Simulation summary

1. GaN (P63mc), recoiling Ga atom, wurtzite structure, bonded to 4 N, 192-atom cell at 0 K, kicked about 3° off [11-20], 33° from pointing at a bonded neighbour, on a line that passes 0.2 Å from the Ga atom 3.2 Å ahead, one trajectory after a recoil of 74 eV: RPBE on r2SCAN geometries (remark: not checked against measurements) E<sub>stored</sub> (relaxed defect configuration) 7.74 eV
2. hafnium oxide, primary Hf recoil, monoclinic baddeleyite structure, axes a < b < c, β = 99°, bonded to 7 O, 192-atom cell at 0 K, kicked about 3° off the line of one of its bonds, towards that neighbour, 3° from pointing at a bonded neighbour, 112° from the c axis, on a line that passes 0.2 Å from the O atom 2.0 Å ahead, one trajectory after a recoil of 51.4 eV: HSE06 on r2SCAN geometries (remark: not checked against measurements) E<sub>stored</sub> (relaxed defect configuration) 13.66 eV